First-principles data

Q: What does AM05 give for MgHg2ZnSe4 [I-42m]?
A: The harmonic average of the effective mass of holes over crystal directions is 0.135 m0 and the mixing enthalpy with respect to I-42m Hg3ZnSe4 and I-42m Mg3ZnSe4 is 5.224 meV/atom.

Task: estimate the r²SCAN result for the (11-20) surface of MgV4AlC2 [P-6m2] (4.4 Å film).
Answer: electron work function 3.87 eV

Q: What does PBEsol give for the (100) Zn7Al surface [I4/mmm] (film thickness 5.8 Å)?
A: The electron work function is 4.39 eV.

Task: estimate the r²SCAN result for ScTi2Ir9 [P4/mmm].
Answer: formation enthalpy -0.74 eV atom⁻¹

Q: What does PET-OMAD-S (machine-learned potential) give for YIr3 [C2/m]?
A: The lowest zone-center optical phonon frequency (negative if imaginary) is -39.15 cm^-1.

Q: What does HSE06 give for the (110) AuIn6Bi2 surface [P2/m] (film thickness 7.6 Å) (remark: doubtful: it includes the strain energy of another functional's geometry)?
A: The γ_surf is 0.30 J m⁻².

Q: What does HLE16 give for the point defect Va_Cs⁰ (next to 2 Br and 4 Cl) in Cs4Cl3Br [I4/mmm] (supercell of 32 atoms)?
A: The net magnetic moment of the simulation cell (spin only) is 1.019 μB and the highest spin moment of any atom is 0.183 μB.

Task: estimate the vdW-DF-C09 result for HfV2MoO6 [R3] (remark: doubtful).
Answer: highest spin moment of any atom 1.716 μB

Task: estimate the v2-sregTM result for the point defect Va_Sc⁰ in ScPt2Zn [P4/mmm] (supercell of 32 atoms).
Answer: electronic density of states near the Fermi level (within about 0.4 eV) 0.314 states/eV per atom

Task: estimate the MS-PBEl result for the (10-10) Ti2Co3Ga surface [P-3m1] (film thickness 10.6 Å) (remark: doubtful: it includes the strain energy of another functional's geometry).
Answer: γ_surf 2.63 J m⁻²

Q: What does N12-SX give for the (110) CdZnS2 surface [Pmn21] (film thickness 10.2 Å)?
A: The theoretical minimum direct band gap is 2.926 eV.

Q: What does r²SCAN give for Pt substituting for Ga in wolframite-type GaTaO4 [P2/c] (12.5% Pt)?
A: The net magnetic moment of the simulation cell (spin only) is 1 μB and the highest spin moment of any atom is 0.540 μB.